* Y3Ni4Si4 (Immm): MACE-MPA-0 (machine-learned potential) Voigt–Reuss–Hill shear modulus 73.99 GPa, Young's modulus (Voigt–Reuss–Hill average) 184.5 GPa, Poisson's ratio (Voigt–Reuss–Hill average) 0.247, longitudinal sound velocity v$_l$ (polycrystalline) 6.205 km/s, v$_t$ (polycrystal) 3.598 km/s, Debye temperature from elastic wave velocities 469.7 K
* Mo1 Nb1 Se8 Ti2 (Cm), +1% (100) biaxial strain: r²SCAN+rVV10 net magnetization 0.21 μB/atom
* As2 Cd1 Rb4 (R$\bar{3}$m): LAK hole effective mass (harmonic mean over directions) 2.190 m₀
* Co1 Hf1 Ir1 Sc1 (F$\bar{4}$3m), -2% (110) biaxial strain: vdW-DF DOS near E$_F$ (about ±0.2 eV) 0.644 states/eV per atom, average Fermi velocity 3.642 10⁵ m/s, electron spin polarization in an energy window around E$_F$ -0.97 %, largest single-site spin moment (m$_{max}$) 0.765 μB